r2SCAN run on cubic Y2O3 in Ia-3, No. 206, Ge–vacancy defect pair (Ge_Y–V_O), q = -3, 6-fold coordinated Y site, host Y–O bond lengths 2.25–2.33 Å (remark: such values missed their lab check, which had only other elements) finished: initial-state Y 3d core-level binding energy shift relative to the pristine crystal for an atom 2.9 Å from the defect center = -0.56 eV, initial-state ΔE_B(Y 3d), defective minus perfect crystal, for a single atom 3.0 Å from the defect centre (lower signed value of 2 site types there) = -0.78 eV, initial-state Y 3d core-level shift (CLS, binding-energy scale) from pristine bulk for one atom in the shell 3.0 Å from the defect center, higher in value of the shell's 2 site classes = -0.70 eV, initial-state Y 3d core-level binding energy shift relative to the pristine crystal for an atom 3.5 Å from the defect center = -0.66 eV, initial-state Y 3d core-level binding energy shift relative to the pristine crystal for an atom 3.6 Å from the defect center = -0.61 eV, initial-state Y 3d core-level binding energy shift relative to the pristine crystal for an atom 4.0 Å from the defect center = -1.08 eV
r2SCAN+rVV10 run on orthorhombic Sb2Se3, Cr at an interstitial site finished: shortest Cr–Se separation, defect charge +3 = 2.49 Å, shortest Cr–Se separation, defect charge +2 = 2.51 Å, shortest Cr–Se separation, defect charge -1 = 2.41 Å, shortest Cr–Se separation, defect charge -3 = 2.41 Å
r2SCAN+rVV10 run on La/V co-substituted HfO2 (monoclinic, P21/c) with cation fractions of 6.25% and 6.25%, respectively, fully relaxed, single Hf28La2V2O64 SQS finished: effective coordination of La atoms = 6.5, average bond length of La = 2.354 Å, effective coordination of Hf atoms = 6.5, average bond length of Hf = 2.119 Å, effective coordination of V atoms = 4.3, average bond length of V = 1.816 Å
rev-vdW-DF2 run on reaction Ru(Me-amd)2(CO)2(g) + 17/3 O3(g) → Ru(s) + 6 CO2(g) + 4 HCN(g) + 7 H2O(g), Me-amd: N,N'-dimethylacetamidinate (remark: this method missed its lab check, putting depositions too far uphill) finished: reaction energy (electronic) = -37.07 eV, reaction Gibbs energy at 200 °C with all gaseous species at partial pressures of 1 bar = -44.33 eV, reaction Gibbs energy at 300 °C with all gaseous species at partial pressures of 1 bar = -45.79 eV, reaction Gibbs energy at 400 °C with all gaseous species at partial pressures of 1 bar = -47.24 eV